Calculated properties

* (11-20)-oriented LaYO3 surface [P3m1], 3.8 Å thick film: HSE06@PBE theoretical smallest direct gap 4.574 eV